Compound	Case	Method	Remark	Result
dried non-crystalline SiO2 with strained, surface-exposed Si and free OH at an areal density of 1.4 nm⁻²	surface Si atom (bonded to 4 O, and to O of the adsorbate; 1.5 Å below the adsorbate-free surface's top heavy atom) beside intact adsorbed MeSO3H, at a coverage of 0.69/nm²	PBEsol ΔSCF on r2SCAN+rVV10 geometries	its lab check passed, but had no case like this; one small patch, and a learned potential made the glass; the surface is metastable, as it has a lower form; at best metastable, as a reacted form is lower	Si 2p3/2 core-electron binding energy (CEBE) from the adsorbate-free substrate's vacuum level on a scale anchored to one measured line 109.23 eV; silicon 2p3/2 core-electron binding energy shift (ΔCEBE) from the same level in the substrate 0.66 eV
bare Si(100), with buckled dimers (p(2×2))	surface Si atom (bonded to 3 Si, and to Si of the adsorbate; 0.2 Å below the adsorbate-free surface's top heavy atom) beside the adsorbed product of the step SiMe3(NMe2) → SiMe3* + NMe2*, coverage 0.85 per nm²	r2SCAN ΔSCF on r2SCAN+rVV10 geometries	its lab check passed, but had no case like this; the product may have lower forms	Si 2p3/2 core-electron binding energy (CEBE) from the adsorbate-free substrate's vacuum level on a scale anchored to one measured line 104.17 eV; silicon 2p3/2 core-electron binding energy shift (ΔCEBE) from the same level in the substrate -0.07 eV; ΔBE_initial(Si 2p3/2) vs. substrate peak -0.16 eV; final-state term of ΔE_B(Si 2p3/2) relative to the substrate peak 0.09 eV